Simulation summary

Task: estimate the r2SCAN meta-GGA result for a (210) slab of Pt₂CaO₄ (space group P4₂/mmc, no. 131) (terminated by Ca over 2 O (out of PtO₄), CaPt (out of CaPt₂), PtO₂ (out of PtO₄) and Ca and, on the other side, terminated by 2 O (out of PtO₄) over Pt (out of CaPt₂), PtO₂ (out of PtO₄) and PtO₄).
Answer: surface energy γ̄ (mean of top and bottom surfaces) 0.99 J/m2 and mean direction-averaged surface stress (tensile positive) 0.1 N/m

Q: What does r2SCAN meta-GGA give for a dilute Pd solute in Pt2ZrGa (space group Cmcm) (remark: it replaces Pt; with a chemical potential of -0.98 eV for the replaced atom)?
A: The heat of solution ΔH_sol from the pure element is -0.56 eV.

Q: What does r2SCAN meta-GGA give for the (11-20) surface of Ag3NSeO3 (space group R3c) (ending in Ag over O, from the bulk band edges)?
A: The electron affinity χ is 4.52 eV.

Task: estimate the HSE06 hybrid DFT result for a random solid solution of SrₓCa₁₋ₓTa₂O₆ (x = 0.5) (space group Pnma, no. 62).
Answer: computed Eg^SOC 4.98 eV and computed band-gap bowing -0.01 eV

Q: What does r²SCAN+rVV10 with HSE06 band edges give for Sm on Ag's site in Ag2ZnSnTe4 (space group I-4) (site 2c at 0 0.5 0.25, in the growth that favours it most) (remark: further charges may be stable)?
A: The E_f(q = +2, EF = E_VBM) is 1.78 eV, the E_f(q = +1, EF = E_VBM) is 2.55 eV and the E_f(q = 0, EF = E_VBM) is 2.91 eV.

Q: What does r²SCAN with HSE06 band edges give for B at a substitutional site (BC) in carbon (space group Fd3̄m, no. 227)?
A: The unpaired electron count at charge 0 is 1 and the unpaired electron count at charge -1 is 0.00.

Q: What does r2SCAN meta-GGA give for a pair made of interstitial Ni and N at a substitutional site (Niᵢ–N_Si) in diamond cubic silicon (remark: the host may rearrange around N_Si–Ni_i(0))?
A: The charge-state transition level (0/+) referenced to the VBM is -0.01 eV.

Q: What does r²SCAN with HSE06 band edges give for Cl on O's site in Li2Ti6O13 (space group C2/m) (site 4i at 0.16 0 0.9, in the growth that favours it most) (remark: further charges may be stable)?
A: The E_f(q = +1, EF = E_VBM) is -1.97 eV, the E_f(q = 0, EF = E_VBM) is 1.91 eV and the E_f(q = -1, EF = E_VBM) is 7.33 eV.